Calculated properties

La/Mo-codoped ZrO₂ in the antipolar Pbca phase, 6.25 cation% La and 3.12 cation% Mo, stress-free, one quasi-random Zr29La2MoO64 cell
functional: r²SCAN+rVV10
effective coordination number of O: 3.3
mean bond length of O: 2.144 Å

baddeleyite-type (P21/c) Hf₀.₅Zr₀.₅O₂ with Sr substituting 3.12% of the cations, dopant-compensating vacancies on 1.56% of the O sites and additional uncompensated vacancies on 1.56% of the O sites, stress-free, one quasi-random Zr16Hf15SrO62 cell
functional: r²SCAN+rVV10
effective coordination number of O: 3.4
mean bond length of O: 2.133 Å

selenium-substituted Zn₀.₆₇Mg₀.₃₃O in the layered hexagonal structure held planar, with 8.33% of anion sites occupied by Se, stress-free, one quasi-random Zn32Mg16O44Se4 cell
functional: r²SCAN+rVV10
effective coordination number of O: 4.2
mean bond length of O: 2.023 Å

polar orthorhombic (Pca21) ZrO₂ with Si on 3.12% of the cation sites and Ce on 3.12% of the cation sites, stress-free, one quasi-random Zr30SiCeO64 cell
functional: r²SCAN+rVV10
effective coordination number of O: 3.2
mean bond length of O: 2.123 Å

(Sr, Mo) co-doped monoclinic HfO₂ (P21/c) with 3.12% Sr and 3.12% Mo on the cation sites, stress-free, one quasi-random Hf30SrMoO64 cell
functional: r²SCAN+rVV10
effective coordination number of O: 3.3
mean bond length of O: 2.121 Å

polar orthorhombic (Pca21) Hf₀.₅Zr₀.₅O₂ with Sr on 3.12% of the cation sites and compensating vacancies on 1.56% of the O sites, clamped to the polar phase's (001) plane at -2% biaxial strain, in its own lowest orientation, one quasi-random Zr16Hf15SrO63 cell
functional: r²SCAN+rVV10
effective coordination number of O: 3.3
mean bond length of O: 2.134 Å

tetragonal (P42/nmc) ZrO2 with Ga on 3.12% of the cation sites and V on 3.12% of the cation sites, stress-free, one quasi-random Zr30GaVO64 cell
functional: r²SCAN+rVV10
effective coordination number of O: 3.1
mean bond length of O: 2.113 Å

antipolar o-Hf₀.₅Zr₀.₅O₂ (Pbca) with Ti substituted at 12.5% of the cation sites, clamped to the polar phase's (001) plane at 0% biaxial strain, in its own lowest orientation, one quasi-random Hf14Zr14Ti4O64 cell
functional: r²SCAN+rVV10
effective coordination number of O: 3.4
mean bond length of O: 2.119 Å